Simulation summary

a-InGaZnO$_{4}$ model prepared by cooling at 3 K/ps, O atom (neighbours Ga at 1.88 Å (which has 4 O), Zn at 1.93 Å (4 O), Zn at 2.08 Å (4 O), Zn at 2.11 Å (4 O); 2.5 Å from the defect) at an O vacancy (charge +2; the missing O was bonded to 1 In, 1 Ga and 2 Zn; nearest metals Zn at 2.1 Å, In at 2.2 Å, Zn at 2.3 Å, Ga at 2.6 Å and Ga at 3.6 Å) by HSE06 on r²SCAN geometries (remark: such values missed their lab check; a learned potential made the glass; includes a lasting rearrangement of the glass; the sign means little, as η is near 1) -> ¹⁷O quadrupole coupling constant (C_Q) -3.27 MHz, EFG asymmetry parameter η 0.84